Au3Ag2In (#59); PET-MAD-S 1.6 (machine-learned potential); lowest q = 0 optical phonon frequency ν_opt (minus sign if imaginary): 36.29 cm-1
Mo2N3 (Cm); PBEsol; lowest q = 0 optical phonon frequency ν_opt (minus sign if imaginary): 160.2 cm-1
NiAuSn2 (#59); PBEsol; lowest q = 0 optical phonon frequency ν_opt (minus sign if imaginary): 42.34 cm-1
Sc3Co2Si4 (C2/m); PBEsol; lowest q = 0 optical phonon frequency ν_opt (minus sign if imaginary): 130.3 cm-1
Hf5C4N (#12); PET-MAD-S 1.6 (machine-learned potential); lowest q = 0 optical phonon frequency ν_opt (minus sign if imaginary): 107.9 cm-1
ZrMnPt2 (#139); PBEsol; lowest q = 0 optical phonon frequency ν_opt (minus sign if imaginary): 111.0 cm-1
La5P4As (Immm); SevenNet-l3i5 (machine-learned potential); lowest q = 0 optical phonon frequency ν_opt (minus sign if imaginary): 64.79 cm-1
CaMgY2 (#123); MACE-MPA-0 (machine-learned potential); lowest q = 0 optical phonon frequency ν_opt (minus sign if imaginary): 94.02 cm-1
AuCu2Sn4 (R-3m); PET-OMat-S (machine-learned potential); lowest q = 0 optical phonon frequency ν_opt (minus sign if imaginary): 45.02 cm-1
Ca8Rh (#225); PET-OMat-S (machine-learned potential); lowest q = 0 optical phonon frequency ν_opt (minus sign if imaginary): 58.36 cm-1
CaZnAsCl (#166); PET-OMAD-S+D3(BJ) (machine-learned potential); lowest q = 0 optical phonon frequency ν_opt (minus sign if imaginary): 46.95 cm-1
In4SnTe5 (#139); PBEsol; lowest q = 0 optical phonon frequency ν_opt (minus sign if imaginary): 24.66 cm-1